GGA-PBE predicts that NaCaIn3P4 [P-43m] has a density of 3.624 g/cm³, a mean distance to the nearest neighbour of 2.674 Å, a lattice constant a of 6.244 Å and a mean distance from the Ca site to its 4 nearest neighbours of 2.758 Å.

r²SCAN+rVV10 predicts that TiVCN [R3m] (lattice fixed to that of TiNbCN) has a density of states within about 0.2 eV of the Fermi level of 0.478 states/eV per atom and a mean Fermi velocity of 3.832 10⁵ m/s.

PET-MAD-S 1.6 (machine-learned potential) gives Mg₂STe [P3m1] a bulk modulus of 44 GPa.

GGA-PBEsol gives Mo2GeSi3 [Amm2] (+0.8% uniaxial strain along [100]) a volume of 13.8 Å³/atom.